First-principles data

RPBE predicts that Si substituted for Mo at the coincidence interface of tetragonal MoSi2(110) and the Ti(0001) surface (area per antisite 0.71 nm², commensurate at 4:9 surface cells, twist angle of 0.1°, in-plane strains of 2.8% and 2.5% in Ti) (remark: the same calculation in r2SCAN missed its lab check; an idealized interface, with no sites tried inside the Ti; the conductor would break within itself first) has a Rice–Wang work-of-separation change per antisite atom with the antisite on the Ti fracture surface, negative if embrittling of 0.09 eV.